Computed values

## Ta5Nb6Pt in Immm
r2SCAN meta-GGA results
colour CIELAB (L*): 82
colour CIELAB (a*): 0.00
colour CIELAB (b*): 6
colour CIELAB (C*): 6

## CaWO4 in I41/a
r2SCAN meta-GGA results
electron density of states mass: 3.8 m_e
effective density of conduction states at 300 K: 1.8e+20 per cm³
distance to the next conduction band: 0.16 eV
hole mass: 3.2 m_e
hole density of states mass: 6.4 m_e
effective density of valence states at 300 K: 4.1e+20 per cm³